* GaSb-I, Cu diffusing interstitially, path: the lowest for long-range travel, charge +1: PBEsol (remark: a rival form or path lies close; not checked against measurements) ΔVm (> 0 if the migration barrier rises under compression) -5.0 Å^3, lowest slope of migration energy vs. tensile biaxial strain in the (001) plane among hop orientations 14 meV/%, highest slope of migration energy vs. tensile biaxial strain in the (001) plane among hop orientations 19 meV/%, minimum strain derivative of the migration barrier over orientations, uniaxial stress along [110] (tensile strain positive) 7 meV/%, largest (most positive) strain coefficient of the migration energy among orientations, under uniaxial tension along [110] 11 meV/%
* amorphous In-Ga-Zn-O (In:Ga:Zn = 2:1:3), Ga atom (bonded to 4 O; 1.38 Å from the defect) at an O vacancy (charge +2; the missing O was bonded to 2 Ga and 1 Zn; nearest metals Ga at 1.4 Å, Zn at 2.2 Å, Ga at 2.5 Å, Zn at 2.7 Å and Zn at 2.8 Å): r²SCAN (remark: not checked against measurements; a learned potential made the glass; includes a lasting rearrangement of the glass; without the cell's charged background, about 0.2 eV higher per unit of positive charge; with the core hole its sign may differ) Ga 1s binding energy shift without final-state effects, relative to the Ga average in the defect-free film -0.03 eV, Ga 1s BE shift (initial state only, same atom, defective minus pristine) 0.28 eV
* bare wurtzite ZnO(10-10), ordered monolayer of the carboxylic acid C11H5F17O2 (R-COOH → RCOO* + H*, R = 1H,1H,2H,2H-perfluorodecyl, H* on a surface anion), 1.99 molecules per nm², 1 per cell: rev-vdW-DF2 (remark: not checked against measurements) per-molecule reaction energy ΔEr (from the uncoated surface and gaseous reactant, ΔEr < 0 favorable) -2.98 eV, areal reaction energy ΔE/A (uncoated surface and gas as reference, ΔE < 0 favorable) -5.9 eV/nm²
* ordered Hf₀.₅Zr₀.₅O₂ (No. 7), C–Sc complex (C(O)–Sc(Hf)), polar orthorhombic phase, Hf and Zr in alternate (001) planes, charge +2, spin 1/2, on the O site with 1 Hf and 2 Zr at a mean 2.11 Å, about C1 symmetry, nucleus: Zr with 7 O at 2.09 to 2.26 Å, 3.21 Å from the atom with the most spin: HSE06 spin density integrated over the atom's Voronoi cell 0.009 electrons, s-orbital spin population in the atom's PAW sphere 0.003 electrons, PAW-sphere p spin population of the atom 0.001 electrons, d contribution to the site's PAW-sphere spin magnetisation 0.006 electrons
* 4H-SiC, Mg–F complex (Mg(Si)–Fᵢ), at the k site of Si, total magnetic moment 1 μ_B for q = 0 and 0 μ_B for q = -1: HSE06 (remark: such energies were too low in their lab check) vertical emission energy for recombination of a conduction band electron with the defect in charge state 0 1.55 eV, vertical optical ionization energy, electron to the conduction band, initial charge state -1 2.47 eV, Eem^vert (h⁺ capture, initial q = -1) 0.67 eV, vertical photoionization energy for hole emission from charge state 0 1.59 eV
* the gas-phase ligand exchange Al(CH3)2Cl + SiH2I2 → Al(CH3)2I + SiH2ClI: transition-state theory with Eckart tunneling on r²SCAN-D4//ωB97X-D3(BJ) (remark: not checked against measurements) log10 k at 100 °C (high-pressure limit, k in cm³ molecule⁻¹ s⁻¹) -21.4, log10 k at 200 °C (high-pressure limit, k in cm³ molecule⁻¹ s⁻¹) -20.1, log10 k at 300 °C (high-pressure limit, k in cm³ molecule⁻¹ s⁻¹) -19.2, log10 k at 400 °C (high-pressure limit, k in cm³ molecule⁻¹ s⁻¹) -18.6
* amorphous Ga-Zn-O with Ga:Zn = 1:2, Zn atom (bonded to 3 O; to 4 O without the defect; 2.31 Å from the defect) at an O vacancy holding two H (charge +2; as one H on metal and a hydroxyl; the missing O was bonded to 1 Ga and 3 Zn; nearest metals Ga at 1.7 Å, Zn at 2.1 Å, Zn at 2.3 Å, Zn at 2.9 Å and Ga at 3.4 Å): r²SCAN (remark: not checked against measurements; a learned potential made the glass; without the cell's charged background, about 0.2 eV higher per unit of positive charge; with the core hole its sign may differ) Zn 1s binding energy shift without final-state effects, relative to the Zn average in the defect-free film 1.30 eV, Zn 1s BE shift (initial state only, same atom, defective minus pristine) 1.01 eV
* monoclinic HfO₂ (No. 14), Nb–Si complex (Nb(Hf)–Si(Hf)), ground-state configuration in each charge state: r²SCAN (remark: the supercell may bias an open shell's anisotropy; not checked against measurements) lowest principal value of the force dipole tensor at defect charge q = -1, Fermi level at the top of the valence band (positive when it dilates the crystal) -19.9 eV, intermediate principal double-force moment of the defect (elastic dipole, positive = expansive), charge -1, Fermi level at the top of the valence band -4.6 eV, largest principal value of the elastic dipole tensor in charge state -1 with the Fermi level at the VBM (positive for lattice expansion) 2.6 eV
* Ru(0001) (clean surface), adsorbed product of the step W(CO)6 → W(CO)5* + CO*, θ = 0.99 nm⁻²: r²SCAN on r²SCAN+rVV10 geometries (remark: the product may have lower forms) work function after adsorption 5.36 eV
* 2H-AlN, Be–vacancy complex (Be(Al)–V(N)), charge -1, spin 1/2, about Cs symmetry, nucleus: Al with 4 N at 1.86 to 1.91 Å, 5.86 Å from the atom with the most spin, mean of 2 alike: PBEsol on HSE06 geometries spin density integrated over the atom's Voronoi cell 0.010 electrons
* h-BN (No. 194), N–N complex (N(B)–N(B)), at the measured lattice, charge -1, spin 1/2, about C1 symmetry, nucleus: N with 3 N at 1.40 to 1.46 Å, part of the defect, 2.74 Å from the atom with the most spin: HSE06 (remark: a lower, rearranged state exists) isotropic hyperfine parameter A_iso of ¹⁴N 9.33 MHz, ¹⁴N anisotropic hyperfine constant b (A∥ = a + 2b) 0.41 MHz, CQ(¹⁴N) -8.11 MHz, quadrupolar asymmetry parameter ηQ 0.25, spin density integrated over the atom's Voronoi cell 0.007 electrons, s-orbital spin population in the atom's PAW sphere 0.002 electrons
* zinc-blende GaP (F-43m), Mo on Ga's site, charge -1, atom: Ga with 4 P at 2.36 to 2.37 Å, 3.8 Å from the defect: r²SCAN ΔSCF (remark: such values missed their lab check, which had only other elements; one k-point can split like atoms by about 0.3 eV) Ga 2p BE shift vs. pristine crystal -0.47 eV, Ga 2p BE shift due to initial-state effects, relative to the perfect lattice -0.36 eV, ΔEB(Ga 2p) due to final-state effects (vs. the pristine host) -0.11 eV
* H2 adsorbed on Si-terminated NiSi2(111) precovered with 15.6 Si per nm², 1.15 nm² cell: RPBE//rev-vdW-DF2 (remark: the same calculation in rev-vdW-DF2 missed its lab check on clean surfaces) binding energy to the surface (negative if bound) 0.01 eV, ΔΔE_ads vs. clean surface (positive = weaker binding) -0.01 eV
* amorphous GeSe2, reaction Ge-Se + NH3 → Ge-NH2 + H-Se of one molecule with one Ge-Se bond, at one 2.38 Å bond picked as typical, with the attacked Ge bonded to 4 Se, and the leaving Se to 2 Ge at an angle of 80° to the bond: rev-vdW-DF2 on r²SCAN+rVV10 geometries (remark: the same calculation in r2SCAN+rVV10 missed its lab check on reaction energies; a learned potential made the glass) ΔE_rxn (vs. free molecule + empty glass, negative = favourable) 0.79 eV
* amorphous In-Ga-Zn oxide (In:Ga:Zn = 2:3:1), O atom (neighbours Ga at 1.85 Å (which has 3 O), Ga at 1.92 Å (5 O), In at 2.30 Å (5 O); 2.5 Å from the defect) at an O vacancy with one H 2.3 Å away (charge 0; as H on metal; the missing O was bonded to 2 In and 1 Ga; the metals nearest to the vacant site are Ga at 1.7 Å, In at 1.8 Å, In at 2.5 Å, Ga at 2.9 Å and Zn at 3.1 Å): r²SCAN (remark: a learned potential made the glass; this form is never the stable one in HSE06) s-orbital spin population in the atom's PAW sphere 0.004 electrons, atomic p spin population (PAW sphere) 0.032 electrons
* amorphous In-Ga-O with In:Ga = 3:1, In atom (bonded to 6 O; 3.91 Å from the defect) at interstitial H (charge -1; as H on metal; nearest metals In at 1.8 Å, In at 1.9 Å, Ga at 2.8 Å, In at 3.1 Å and In at 3.4 Å): r²SCAN (remark: such values missed their lab check, which had only other elements; a learned potential made the glass; usually not the lowest form at this charge) ¹¹⁵In NMR quadrupolar coupling parameter C_Q 208 MHz, ηQ 0.85
* Nb_5/ML-MoTe₂ (ML = monolayer), lowest-energy geometry found, no chemical reaction with the support: rev-vdW-DF2 (remark: the same calculation in r2SCAN+rVV10 missed its lab check) energy per atom relative to the bulk metal 2.47 eV
* polar orthorhombic (Pca21) ZrO2 with Ti on 12.5% of the cation sites, clamped to the polar phase's (111) plane at +2% biaxial strain, in its own lowest orientation, one quasi-random Zr28Ti4O64 cell: r²SCAN+rVV10 (remark: the best-oriented polar phase is strongly distorted) effective coordination number of titanium 5.4, mean bond distance of Ti to its bonded neighbours 1.966 Å, effective coordination number of zirconium 6.3, mean bond distance of Zr to its bonded neighbours 2.135 Å, effective coordination number of oxygen 3.1, mean bond distance of O to its bonded neighbours 2.109 Å
* rock-salt MgO with 2 Sc for Mg and 2 Li for Mg in 16 formula units, lowest arrangement found, stress-free, space group C2/m, pseudocubic axes a ≤ b ≤ c, single domain at 0 K and fixed strain: r²SCAN+rVV10 with PBEsol's Born charges and ε∞ (remark: this method missed its lab check; r2SCAN+rVV10 misses the rise in permittivity seen in real (Be,Mg)O films) average static dielectric constant 11.7, static κ along the a axis 11.3, b-axis static dielectric constant 12.0, static dielectric constant along c 12.0
* orthorhombic antipolar Hf₀.₅Zr₀.₅O₂ (space group No. 61, Pbca) containing yttrium on 9.38% and vanadium on 9.38% of its cation sites, zero external stress, random alloy modelled by one Hf₁₃Zr₁₃Y₃V₃O₆₄ SQS: HSE06 on r²SCAN+rVV10 geometries (remark: not checked against measurements; the polar phase is strongly distorted) HOMO offset relative to the polar orthorhombic Pca2_1 phase, with levels aligned at the anions 0.02 eV, ΔEC relative to the polar Pca21 phase (aligned at the anions) -0.44 eV
* reaction Co(EtCp)* + H* → Co* + EtCpH* on Co/Si-terminated CoSi2(110), EtCpH: 1-ethylcyclopentadiene: harmonic transition-state theory on r²SCAN+rVV10//rev-vdW-DF2 (remark: the same calculation in rev-vdW-DF2 missed its lab check on barriers) log10 k_fwd (s⁻¹ per site, unit coverages) at 200 °C 3.5, log10 k_fwd (s⁻¹ per site, unit coverages) at 300 °C 5.2, log10 k_fwd (s⁻¹ per site, unit coverages) at 400 °C 6.5, log10 of the reverse rate coefficient in s⁻¹ per surface site at 300 °C, for unit coverages of the reacting species 2.8
* elementary step MoCl₅* + Al* ⟶ MoCl₄* + AlCl* on Al-precovered Mo(321) at 5.4 Al per nm², surface cell area 1.11 nm²: optB88-vdW//rev-vdW-DF2 (remark: the same calculation in rev-vdW-DF2 missed its lab check on clean surfaces' barriers; it may split as it lands) E_act vs. separately adsorbed reactants 0.16 eV
* single oxygen atom on the (100) face of platinum: transition-state theory on RPBE with r²SCAN+rVV10's prefactor (remark: the same calculation in r2SCAN+rVV10 missed its lab check on barriers) hopping rate per path in the easiest direction at 25 °C 1.8e+07 s⁻¹, hopping rate per path in the easiest direction at 100 °C 2.2e+08 s⁻¹, hopping rate per path in the easiest direction at 250 °C 4.1e+09 s⁻¹, hopping rate per path in the easiest direction at 400 °C 2.1e+10 s⁻¹
* diffusion of molybdenum along the Σ3 (112)[11̄0] symmetrical tilt grain boundary in face-centered cubic rhodium: PBEsol (remark: the same calculation in r2SCAN missed its lab check) energy of Mo in the substitutional position above its ground-state configuration there 0.00 eV, relative stability of the Mo_Rh–V_Rh pair (energy above the most stable Mo state there) 1.63 eV, ΔE_int for Mo (interstitial or interstitialcy, relative to the most stable Mo state there) 2.93 eV
* exchange reaction RuOF₄(g) + AlH(CH₃)₂(g) → RuH(O)F₃(g) + Al(CH₃)₂F(g): ωB97X-D3(BJ) Ru–F interatomic distance for the bond that reacts in the first reactant 1.83 Å, Mayer bond order in reactant 1 of the Ru–F bond involved in the reaction 0.83, q_Hirshfeld(Ru) in the first reactant 1.00 e, internuclear distance of the reacting Al–H bond in the second reactant 1.59 Å, Mayer bond order of the reacting Al-H bond in the second reactant 0.94, q(Al) (Hirshfeld, second reactant) 0.55 e
* fcc Ag, Cr-vacancy complex (Cr(Ag)–V(Ag)), lowest-energy structure on the migration pathway: RPBE (remark: a rival form or path lies close; the same calculation in PBEsol missed its lab check) P_min, lowest principal value of the elastic dipole tensor Pij (P > 0 for expansion) -2.9 eV, middle principal value of the elastic dipole tensor Pij (positive = expands the crystal) -2.8 eV, largest principal value of the elastic dipole tensor (positive for lattice expansion) -2.8 eV
* extra oxygen atom in an interstitial position near the SiO₂/SiC(112̄0) boundary (4H polytype), interface 2, site 7.4 Å inside 4H-SiC, bonding (1C, 2Si) at +2 and 4Si at -2: HSE06 (remark: one site in one model; one charge is only metastable; this method missed its lab check) thermodynamic transition level ε(+2/+1) relative to the 4H-SiC valence band maximum -0.29 eV, +2/+1 transition level below the CBM of 4H-SiC 3.43 eV, ε(+2/+1) − E_VBM, a-SiO₂ 1.84 eV, depth of the (+2/+1) defect level below the conduction band edge of amorphous SiO₂ 5.63 eV, thermodynamic transition level ε(0/-1) relative to the 4H-SiC valence band maximum 3.52 eV, 0/-1 transition level below the CBM of 4H-SiC -0.38 eV
* amorphous In-Ga-Zn-O (In:Ga:Zn = 1:1:4), O atom (bonded to 1 In, 1 Ga and 1 Zn at 1.81 to 2.06 Å), sample 5, generated by quenching, no defect introduced: LAK on r²SCAN geometries (remark: such values missed their lab check; a learned potential made the glass) C_Q(¹⁷O) 4.64 MHz
* aqueous-phase reaction Si(OSiH₃)₂F-OSiH₃ + H2O (+ CH3COOH) breaking the Si-O bond (cluster model of SiO₂), 3 additional explicit water molecules, 1 M etchant, associative pathway, not the lowest path found: r²SCAN-D4/SMD//B3LYP-D4 (remark: this method missed its lab check) effective activation Gibbs energy at 25 °C (maximum rise above the lowest preceding minimum, reactants included) 54.4 kJ mol⁻¹
* adsorbate-free β-Ga₂O₃(010), reaction GaCl3* + NMe3(g) → GaCl3(NMe3)* at a top Ga atom (originally bonded to 3 O), 1.37 nm² surface cell: HSE06-D3(BJ)//r²SCAN+rVV10 (remark: not checked against measurements; a state may be metastable; the surface is metastable, as it has a lower form) reaction energy ΔE for taking up the ligand -0.80 eV
* Al1 As8 Ga7 (F-43m), Br incorporated on the As sublattice, an ordered alloy, on the 16e site with 4 Ga neighbours at a mean 2.46 Å: HSE06 (remark: a further charge may be stable) most positive stable charge 2 e, lowest stable net charge 0.00 e
* gaseous PdMe2(PMe3), name: dimethyl(trimethylphosphine)palladium: G0W0@ωB97X-D3(BJ)//ωB97X-D3(BJ) (remark: not checked against measurements) negative of the energy of occupied level 13 relative to vacuum, counted from the highest, degenerate levels grouped 15.7 eV, negative of the energy of occupied level 14 relative to vacuum, counted from the highest, degenerate levels grouped 18.2 eV, negative of the energy of occupied level 15 relative to vacuum, counted from the highest, degenerate levels grouped 20.3 eV, negative of the energy of occupied level 16 relative to vacuum, counted from the highest, degenerate levels grouped 21.2 eV, negative of the energy of occupied level 17 relative to vacuum, counted from the highest, degenerate levels grouped 22.8 eV, negative of the energy of occupied level 18 relative to vacuum, counted from the highest, degenerate levels grouped 24.7 eV